DFT results

compound & space group & theory & result \\
\hline
C$_{13}$H$_9$NO$_4$ & P$\bar{1}$ & r2SCAN+rVV10 & number of 2p electrons per nitrogen atom in filled states 1.9; occupied N 2p band centre relative to the VBM -8.88 eV \\
Y4Ge5Si2 & P2/m & r²SCAN & mean atomic volume 21 A^3/atom \\